Computed values

crystal; symmetry; case; method; remark; result
monoclinic hafnium oxide; -; C(O)–Nb(Hf) complex, defect charge 0, S = 1/2, O position (4 × Hf, d_avg = 2.20 Å), ~C1 point symmetry; r²SCAN on HSE06 geometries; this charge is never the stable one; "total spin population on the C atoms 0.68 electrons; total spin population on the Hf atoms 0.10 electrons; total spin population on the Nb atoms -0.01 electrons; total spin population on the O atoms 0.23 electrons"
In(OH)₂(H₂O)-OIn(OH)₂(H₂O) + H2C2O4 In-O bond-cleavage step in water, on a cluster model of In₂O₃; -; explicit solvation by 3 further H2O, 1 mol dm⁻³ etchant, mechanism in which the metal first coordinates the new ligand; LC-ωPBE-D3(BJ)/SMD//B3LYP-D4; "this method missed its lab check; the change with temperature is unreliable; the metal has fewer neighbors than in many solids, so may react far more easily than its film; the metal may hold too few waters; ωB97M-V's barriers on metals are below measured ones; forms with a further bridge, which can be much lower, were left out"; log10 of the Eyring rate constant per bond (s⁻¹) at 80 °C and 1 M etchant 4.2
free monolayer of h-BN; -; one impact of a neutral 25 eV Ar atom, incident along the normal, aimed at a point 0.1 Å from the highest B atom, on a line that passes 0.10 Å from B at the top and 1.38 Å from N at the top, slab at 0 K, depths below the host's highest atom, negative above it; r²SCAN molecular dynamics; one trajectory, not a mean; "distance from the projectile to the nearest atom at 72.9 fs 3.22 Å; distance from the projectile to the nearest atom at 107.4 fs 2.84 Å"
CuAl; #12; Nᵢ–V(Cu) complex, Cu vacancy at Wyckoff 2a, monoclinic cell with β = 125°; r2SCAN; -; "relaxation volume V_rel calculated with a supercell of 240 lattice sites 0.2 Å³; distance from the point-defect atom to the closest aluminum atom 1.88 Å; N–vacancy-centre distance 1.85 Å; QTAIM charge of the N defect atom -2.45 e"
the reaction H2* → 2 H* on Rh(100); -; -; optB88-vdW//rev-vdW-DF2; not checked against measurements; ΔE_rxn (species adsorbed separately) -0.89 eV
dissociation of aqueous [Hf(C₆H₆O₇)(H₂O)₅]²⁺ into [Hf(C₆H₅O₇)(H₂O)₅]⁺ and H⁺; -; ligand, in any protonation state: citrate; LC-ωPBE-D3(BJ)/SMD//B3LYP-D4 with no outer waters and a literature proton hydration energy; "the same calculation in ωB97M-V/SMD missed its lab check; the method's mean absolute error on like measurements is 4.1 log units"; −log₁₀ Ka (T = 25 °C) -1.7
CHCCCHO* → CHCCCH* + O* on Ir(100); -; -; RPBE//rev-vdW-DF2; not checked against measurements; ΔE_rxn (species adsorbed separately) -0.43 eV
clean C(100)-(2×1) surface of diamond, with symmetric dimers, after uptake of 7.9 O atoms/nm²; -; simulation cell with a 1.01 nm² cross-section parallel to the surface; r²SCAN+rVV10; "a rebuilt layer, which a real surface needn't reach; from a provisional projection; r2SCAN+rVV10's magnetism here may be an artefact"; "⟨ICOHP⟩ of intact C–C back bonds, before modification, surface C sites taking up 1 added O -11.31 eV; post-modification mean ICOHP of surviving C-C back bonds at surface C bonded to 1 added O -10.66 eV"
(101) surface of α-cristobalite SiO₂ with a single-silanol density of 4.9 nm⁻²; -; etch step (*CH2)SiF(CH3)2 + HF(g) → *CH3 + SiF2(CH3)2(g) (HF breaking the last Si-C back bond), computational cell spanning 1.63 nm² in the surface plane; RPBE//r²SCAN+rVV10; r2SCAN+rVV10 missed its lab check on barriers; "intrinsic activation barrier (referenced to the adsorbed reactants) 1.58 eV; TS energy relative to isolated reactants 1.50 eV; backward activation energy Ea,b (adsorbed products as reference) 2.84 eV"
Co(Me-amd)2 adsorbed on Si-terminated CoSi2(111) precovered with 8.1 H per nm²; -; 1.49 nm² cell, Me-amd: N,N'-dimethylacetamidinate; rev-vdW-DF2; "it may split as it lands; the layer has a lower arrangement that the search missed"; "Bader net charge Q_ads -1.13 e; change in work function due to adsorption -1.06 eV; harmonic ν_max of the adsorbate 3066 cm-1"
amorphous oxide of In and Zn in the atomic ratio 2:1; -; "O atom (neighbours Zn at 1.99 Å (which has 4 O), In at 2.09 Å (4 O), In at 2.18 Å (5 O), In at 2.30 Å (5 O); 2.65 Å from the defect) at an O vacancy holding one H (charge +1; as H on metal; the missing O was bonded to 4 In; nearest metals In at 1.9 Å, In at 2.4 Å, In at 2.4 Å, In at 2.8 Å and Zn at 3.5 Å)"; HSE06 ΔSCF on r²SCAN geometries; "not checked against measurements; a learned potential made the glass; without the cell's charged background, about 0.2 eV higher per unit of positive charge"; O 1s core-level shift (CLS) from the mean O binding energy in the pristine film 0.20 eV
rutile SnO2; P42/mnm; C on O's site, net spin 1 μB at charge +3 and 0 μB at charge +2; r2SCAN; "it has rearranged away from the named sites; the same atoms are lower as another defect; one vibration describes it poorly; such barriers missed their lab check, and real ones can be far lower"; classical h⁺ capture barrier (CCD curve crossing, q_initial = +2) 0.35 eV
interstitial H near the interface of Al2O3 on Ge(001); -; 6.8 Å into the Ge from interface 2, the lower (001) face of Ge against Al2O3, bonded to 2 Ge at charge +1, bonded to 1 Ge at charge -1; HSE06; "one site in one model; this method missed its lab check"; "thermodynamic transition level ε(+1/-1) relative to the Ge valence band maximum 0.35 eV; trap level depth Ec − Et for the +1/-1 transition, relative to Ec of germanium 0.31 eV; defect level (+1/-1) above EV of a-Al₂O₃ 2.60 eV; thermodynamic transition level (+1/-1), energy below the conduction band minimum of amorphous Al₂O₃ 2.83 eV"
hydroxylated α-Al2O3(1-102), with 4.1 terminal OH and 4.1 bridging OH per nm²; -; ordered monolayer of the silanetriol C8H20O3Si (O-H* + R-Si(OH)3 → O-Si(OH)2R* + H2O, R = octyl), 4.11 molecules per nm², 1 per cell; optB88-vdW on rev-vdW-DF2 geometries; "this kind of calculation missed its lab check; such changes were mostly too negative; the silanes aren't cross-linked; protons moved, so the layer isn't quite the equation's product"; coating-induced vacuum level shift without band bending 0.91 eV
monoclinic zirconia; #14; point defect As(O), O site with Zr coordination number 4 and average bond distance 2.21 Å, supercell moment 0 μB for charge +5, 1 μB for charge +4, metastable atomic arrangement for charge +5; HISS + one-dimensional multiphonon theory with HSE06 coupling; "it has rearranged away from the named sites; one charge is never the lowest (negative U); an unsure charge correction; the carrier changes its orbital on the way; one vibration describes it poorly; the host also self-traps holes; the repulsion is overstated; such values missed their lab check badly, and real capture can be far faster"; hole capture cross-section σp at 300 K via direct multiphonon emission, defect charge q = +4 before capture 1.7e-23 cm²
zinc-blende GaAs; F-43m; Pd on Ga's site, net spin 2 μB at charge -1 and 1 μB at charge -2; HISS; "the spin is unsure; such values missed their lab check"; "Franck–Condon energy EFC in final charge state -1, from the ground-state geometry of initial charge state -2 0.16 eV; Huang–Rhys factor in charge state -1, starting from the geometry of charge state -2 12; 1D effective phonon energy ħΩ, charge -1, -1/-2 CCD 12 meV; Franck–Condon energy EFC in final charge state -2, from the ground-state geometry of initial charge state -1 0.15 eV; Huang–Rhys factor in charge state -2, starting from the geometry of charge state -1 12; 1D effective phonon energy ħΩ, charge -2, -1/-2 CCD 12 meV"
the aqueous conversion of [Cu(C8H4O4)(H2O)5] (octahedral, doublet, ligand bound by 1 carboxyl O) to [Cu(C8H4O4)(H2O)2] (square planar, doublet, ligand bound by 2 carboxyl O); -; "balanced by liquid water; ligand, in any protonation state: phthalate"; LC-ωPBE-D3(BJ)/SMD//B3LYP-D4 with no outer waters; not checked against measurements; standard free energy change ΔG° at 25 °C -23.6 kJ mol⁻¹
tantalum; #229; V substituting for Ta at a ⟨100⟩ edge dislocation, ⟨100⟩(011) slip system, dislocation line along ⟨011⟩, one defect every 9.3 Å along the dislocation; PBEsol; -; "nearest-neighbor distance of V in the bulk 2.79 Å; Löwdin partial charge of V in bulk material 0.36 e"
hydrogen-covered (0001) surface of 4H-SiC; -; reaction Cl(g) + H* → HCl(g) (abstraction by a radical) at a surface Si atom, calculated in a cell of 0.98 square nanometers; rev-vdW-DF2//r²SCAN+rVV10; not checked against measurements; "final-state energy with the by-product desorbed, referenced to the isolated reactants -0.71 eV; ΔE (separated reactants → adsorbed products, before desorption) -0.99 eV; energy change on desorption of the product molecule (adsorbed → gas) 0.28 eV"
Mg on the Al site at the Σ5 (310)[001] symmetric tilt grain boundary of L1_2 Al₃Sc; -; solute coverage of 1.89 nm⁻²; LAK + Landauer transport; "the same calculation in r2SCAN missed its lab check on pure metals' clean boundaries; may not be converged"; "excess specific resistance relative to the clean boundary 0.010 fΩ m²; area-normalized resistance 1.82 fΩ m²; ⟨R⟩, average electron reflection probability 51.2 %; ballistic Landauer conductance per unit area 0.2818 ×10¹⁵ S/m²"
cadmium selenide(111) slab; #216; 21.2 Å thick slab, stepped cut, 8.67 × 8.67 Å surface cell, γ = 60°, Se atom 1.05 Å below the topmost atom on one of the two faces; r2SCAN; may depend on the slab's thickness; "Bader effective charge Q -0.83 e; shortest Se-Cd interatomic distance 2.614 Å"
Si(110) surface with each topmost Si atom bonded to one H atom; -; etch step (*Si)(*SiH)2SiF + HF(g) + NH3(g) → (*SiH)2SiF2 + *SiH + NH3(g) (HF breaking the Si-Si back bond, with NH3 as the proton's relay), computational cell spanning 1.25 nm² in the surface plane; r²SCAN+rVV10; -; change in perpendicular dipole moment per cell from the starting surface to the end of the step (positive towards the vacuum, any evolved gas removed) -0.15 e Å
surface reaction HCO_ads → CH_ads + O_ads on Ti₅Si₃(0001), Si/Ti termination; -; -; harmonic transition-state theory on r²SCAN+rVV10//rev-vdW-DF2; "the same calculation in rev-vdW-DF2 missed its lab check on barriers; run without spin, with rev-vdW-DF2's change with spin added; the program warned about an electronic state; an adsorbed atom has sunk below the surface"; log10 of the reverse rate constant in s⁻¹ at 300 °C, per site at unit coverages -14.5
amorphous In-Ga-Zn oxide (In:Ga:Zn = 3:2:1); -; "O atom (bonded to 3 In and 1 Ga; 3.06 Å from the defect) at an O vacancy holding one H (charge +1; as H on metal; the missing O was bonded to 1 In, 1 Ga and 2 Zn; nearest metals In at 2.0 Å, Zn at 2.1 Å, Zn at 2.3 Å, Ga at 2.5 Å and In at 3.6 Å)"; r2SCAN; "not checked against measurements; a learned potential made the glass; includes a lasting rearrangement of the glass; without the cell's charged background, about 0.2 eV higher per unit of positive charge; with the core hole its sign may differ"; "initial-state ΔBE(O 1s) vs. the O mean in the defect-free film 0.58 eV; initial-state O 1s core-level binding energy shift relative to the same atom in the defect-free structure 0.06 eV"